{"compound": "Pb3O4", "space_group": "No. 55", "system": "point defect Ge_Pb (site 2 of 2), site fraction 1/12", "method": "PBEsol", "substitution energy [eV]": 0.06}
{"compound": "MgHfZn11", "space_group": "No. 2", "system": "point defect Ag_Zn (site 5 of 7), site fraction 1/22", "method": "PBEsol", "substitution energy [eV]": 0.02}
{"compound": "alpha-MoB2", "system": "point defect Se_B, site fraction 1/16", "method": "BEEF-vdW", "substitution energy [eV]": 5.86}
{"compound": "Zn2Sn2AsSb3", "space_group": "No. 5", "system": "point defect Bi_Sb (site 1 of 2), site fraction 1/12", "method": "SOGGA", "remark": "doubtful: it includes the strain energy of another functional's geometry", "substitution energy [eV]": 0.26}
{"compound": "B11 TiAg", "space_group": "P4/nmm", "system": "Sc substituting for Ti, 1 in 16", "method": "MS-PBEl", "remark": "doubtful: it includes the strain energy of another functional's geometry", "substitution energy [eV]": 0.21}
{"compound": "φ-AgIn2", "system": "point defect Zr_In, site fraction 1/16", "method": "HSE06", "remark": "doubtful: it includes the strain energy of another functional's geometry", "substitution energy [eV]": 0.19}
{"compound": "Fe4CoPt3", "space_group": "C2/m", "system": "Pd substituting for Pt (next to 4 Co and 8 Fe), 1 in 12", "method": "r²SCAN", "remark": "doubtful: the cells may differ in a second way, such as a distortion that only some of them made, so their differences needn't come from the stated change", "substitution energy [eV]": 0.31}
{"compound": "YAlGe", "space_group": "No. 139", "system": "point defect La_Y, site fraction 1/10", "method": "LDA", "remark": "doubtful: it includes the strain energy of another functional's geometry", "substitution energy [eV]": 0.35}
{"compound": "IrN2", "space_group": "No. 14", "system": "point defect Te_Ir, site fraction 1/16", "method": "r²SCAN", "remark": "doubtful", "substitution energy [eV]": 3.77}
{"compound": "In5GaAs6", "space_group": "No. 156", "system": "point defect N_As (site 6 of 6), site fraction 1/18", "method": "SevenNet-0 (machine-learned potential)", "substitution energy [eV]": 1.62}
{"compound": "ZrCuSn", "space_group": "No. 187", "system": "point defect Pb_Sn, site fraction 1/12", "method": "SOGGA", "remark": "doubtful: it includes the strain energy of another functional's geometry", "substitution energy [eV]": 1.01}
{"compound": "ferroelectric LiTaO3", "system": "point defect Se_O, site fraction 1/24", "method": "OFR2", "remark": "doubtful: it includes the strain energy of another functional's geometry", "substitution energy [eV]": 5.46}
{"compound": "Sr2CoNbO6", "space_group": "Fm-3m", "system": "Cl substituting for O, 1 in 24", "method": "PBEsol", "remark": "doubtful", "substitution energy [eV]": 3.63}
{"compound": "HfNb3V2N6", "space_group": "No. 156", "system": "point defect Ti_Hf, site fraction 1/4", "method": "HSE06", "substitution energy [eV]": -0.59}
{"compound": "tetragonal LaVO4", "space_group": "No. 141", "system": "point defect Er_La, site fraction 1/6", "method": "r²SCAN", "substitution energy [eV]": 0.27}
{"compound": "Hf2ZnC", "space_group": "No. 194", "system": "point defect Si_C, site fraction 1/8", "method": "vdW-DF-cx", "remark": "doubtful: it includes the strain energy of another functional's geometry", "substitution energy [eV]": 3.25}